Computed values

- Bi2MnF11 (C2/c, monoclinic): r2SCAN+U average volume per atom 14.7 A^3/atom
- YCo4Al (P-6m2, hexagonal): r2SCAN average volume per atom 14.2 A^3/atom
- Ti6IrAs2 (P-62m, hexagonal): r2SCAN average volume per atom 16.2 A^3/atom
- Cr2VTe4 (Cm, monoclinic): r2SCAN average volume per atom 24.9 A^3/atom
- Na4Y3ScTe8 (R-3m): r2SCAN+rVV10 average volume per atom 30.5 A^3/atom
- Nb3V2Ge3 (P6_3/mcm, hexagonal): r2SCAN average volume per atom 15.4 A^3/atom
- CrCoIr2 (Amm2, orthorhombic): r2SCAN average volume per atom 13.1 A^3/atom
- HfNb2Mo8 (C2/m, monoclinic): r2SCAN average volume per atom 16.4 A^3/atom